Calculated properties

Task: estimate the r2SCAN result for monoclinic KCr5Se8 (space group #12).
Answer: ΔE_f -0.95 eV/atom